DFT results

non-crystalline In–Ga–Zn oxide with [In]:[Ga]:[Zn] = 2:1:1, O atom (bonded to 1 In, 1 Ga and 2 Zn; 2.83 Å from the defect) at an O vacancy (charge 0; the missing O was bonded to 2 In and 2 Zn; nearest metals Zn at 1.6 Å, In at 1.9 Å, In at 2.2 Å, Zn at 2.4 Å and In at 3.5 Å) / r2SCAN meta-GGA (remark: such values missed their lab check; a learned potential made the glass) / ¹⁷O C_Q 2.96 MHz / electric-field-gradient (EFG) asymmetry η 0.80
IrAl (Pm-3m), free-standing 0.81 nm diameter [111] nanowire, 20 atoms per repeat, as Al10Ir10, 300 K, current along the wire / RPBE on rescaled r²SCAN geometries (remark: not checked against measurements) / Sharvin conductance 3.48 G₀ / specific ballistic conductance Gb/A 0.508 ×10¹⁵ S/m² / area-normalized ballistic conductance relative to bulk 1.56 / σ/σ_bulk in the constant relaxation time approximation with τ = τ_bulk 0.503
amorphous InGaZnO4 of low density (5.53 g/cm³), Zn atom (bonded to 5 O; 2.37 Å from the defect) at interstitial H (charge +1; as a hydroxyl; nearest metals Zn at 2.3 Å, Zn at 2.4 Å, In at 2.5 Å, Ga at 2.7 Å and Ga at 3.4 Å) / r2SCAN meta-GGA (remark: not checked against measurements; a learned potential made the glass; without the cell's charged background, about 0.2 eV higher per unit of positive charge; with the core hole its sign may differ) / initial-state Zn 1s core-level shift (CLS) from the mean Zn binding energy in the defect-free film 0.39 eV / initial-state Zn 1s core-level binding energy shift relative to the same atom in the defect-free structure 0.01 eV
near-interfacial V_O defect with one N atom added, a-Al2O3 on a-InGaZnO4, 2.4 Å deep in a-InGaZnO4, measured from interface 1 / TASK (remark: one site in one model; the glass itself may hold the carrier; includes a wider rearrangement of the stack; the same calculation in HSE06 missed its lab check) / Fermi level above the amorphous InGaZnO4 VBM at which charge states +1 and -1 have equal formation energy 0.69 eV
wurtzite GaN with Sc on 25% of the cation sites, with the dopants filling adjacent basal planes in turn, stress-free, Ga36Sc12N48 cell, single domain / GGA-PBEsol (remark: not checked against measurements) / elastic tensor component C11 297 GPa / elastic tensor component C12 117 GPa / elastic tensor component C13 104 GPa / elastic tensor component C33 304 GPa / elastic tensor component C44 50 GPa
gaseous Rh(iPr-amd), name: (N,N'-diisopropylacetamidinato)rhodium / ωB97M-V//ωB97X-D3(BJ) (remark: not checked against measurements; a ground state's spin is unsure; spin-contaminated) / vertical ionisation energy (VIE) 6.27 eV / adiabatic ionization energy (AIE) 6.13 eV / electron affinity (adiabatic) 0.29 eV
cyclo[CH(SiCl)CHCHCHCH] adsorbed on Si-terminated TaSi2(10-12) / optB88-vdW//rev-vdW-DF2 (remark: the same calculation in rev-vdW-DF2 missed its lab check) / ΔEf [HCl(g)/SiH4(g)/CH4(g)/H2(g) reference] 3.77 eV
isolated neutral Sr–Te atom pair, lowest electronic state found, relative to the separated-atom limit / scalar-relativistic CCSD(T) (remark: not checked against measurements) / two-body interaction energy at 0.4 Å separation 5450.4 eV / two-body interaction energy at 0.45 Å separation 3878.4 eV / two-body interaction energy at 0.5 Å separation 2862.2 eV / two-body interaction energy at 0.6 Å separation 1667.4 eV / two-body interaction energy at 0.7 Å separation 1001.4 eV / two-body interaction energy at 0.8 Å separation 606.3 eV